Simulation summary

Calculations on a Zr–Hf defect pair (Zr_Si–Hf_Si) in low quartz (silica) (charge +1, spin 1/2, about C1 symmetry, nucleus: Zr with 6 O at 1.90 to 2.82 Å, part of the defect, 2.19 Å from the atom with the most spin) with HSE06 (remark: the isotropic part is numerically unsure by about 3 MHz; the isotropic part lacks core polarization) yield an a_iso(⁹¹Zr) of 18.3 MHz.